a mean-field microkinetic model on rev-vdW-DF2 (worse than guessing on published processes) predicts that Ni grown on Ni(111) by thermal ALD with NiCp2 as the precursor and O2 then NH3 as sequential co-reactants (doses: 10 Pa for 2 s then 100 Pa for 10 s then 100 Pa for 10 s, with 5 s purges) (remark: this model missed its lab check; may miss an oxide, with no Hubbard U; the model has no sink for the precursor's carbon, so any that stays limits growth; saturation is unsure, as dense layers rebuild the surface; self-limited growth) has a net Ni atom uptake per ALD cycle at 300 °C of 2.1 atoms/nm² and a net Ni atom uptake per ALD cycle at 400 °C of 2.3 atoms/nm².